Simulation summary

1. NaTaWO6 in P3: r²SCANh computed energy gap 5.17 eV